First-principles data

Calculations on KInH2O2 [Amm2, no. 38] with WC yield a CBM effective mass of 0.59 m₀.
With optB88-vdW, we obtain for an ultrathin sheet of ZrSSe (ε_biax = +1.5% in plane) a CBM effective mass of 0.49 m₀.
Calculations on NaZnCO3F [P-6m2, no. 187] (P = 4 GPa) with DFT-PBE yield a CBM effective mass of 0.43 m₀.
Calculations on ordered In0.75Ga0.25Se [P3m1, no. 156] with PBE+D3(BJ) yield a CBM effective mass of 0.07 m₀.
With PBE+D3, we obtain for MgHgSeTe [R3m, no. 160] a CBM effective mass of 0.07 m₀.
Calculations on LiSrGaP2 [I-4m2, no. 119] with RPBE yield a CBM effective mass of 0.15 m₀.
With PBE+D3(BJ), we obtain for ordered AlP0.4As0.6 [R3m, no. 160] (-1% (0001) biaxial strain) a CBM effective mass of 0.34 m₀.
With DFT-PBE, we obtain for ordered Ga1.5Al0.5O3 [R3, no. 146] a CBM effective mass of 0.26 m₀.
With DFT-PBE, we obtain for ordered Ge1.5Si1.5N4 [R-3m, no. 166] (+1.5% equibiaxial strain in (0001), other strain components zero) a CBM effective mass of 0.33 m₀.
With DFT-PBEsol, we obtain for gamma-dimagnesium silicate (-2% (001) biaxial strain) a CBM effective mass of 0.39 m₀.
With PBEsol+D3, we obtain for Cd5S2Se2Te [I-4m2] (-4.5% uniaxial strain along [001]) a CBM effective mass of 0.08 m₀.
Calculations on ZnAl2ZrN4 [Pm, no. 6] with DFT-PBEsol yield a CBM effective mass of 0.35 m₀.
Calculations on MgAl2SnO6 [R32, no. 155] (P = 12 GPa) with optB86b-vdW yield a CBM effective mass of 0.36 m₀.
With DFT-r2SCAN, we obtain for cubic caesium silver indium bromide a CBM effective mass of 0.21 m₀.
Calculations on ordered W0.25Mo0.75Se2 [Pmm2, no. 25] (+1.5% (010) biaxial strain) with GLLB-SC yield a CBM effective mass of 0.68 m₀.
Calculations on CdI2 (cadmium(II) iodide) [P42/nmc, no. 137] (using the HgI2 cell parameters) with r2SCAN+D4 yield a CBM effective mass of 0.26 m₀.